DFT results

NaLi2BO3 (No. 59), element: Li / r2SCAN (remark: may include the filling of a band) / binding energy Eb of the least strongly bound lithium atom: 3.88 eV / Li extraction potential at the weakest-binding occupied site: 3.88 V